Calculated properties

Formula & System & Functional & Remark & Energy of the transition state with respect to the neutral dangling bond plus free NH3 [eV] \\
\hline
a Si dangling bond (backed by three C) near the interface of SiO2 on the polar faces of 4H-SiC & 0.8 Å into the 4H-SiC from interface 1, the Si face, (0001), of 4H-SiC against SiO2, total charge 0, reaction: Si• + NH3 → Si-NH2 + H & DFT-HSE06 & one path at one site in one model; an end point may not be fully relaxed; more than one step, with one saddle converged; not checked against measurements & 2.58 \\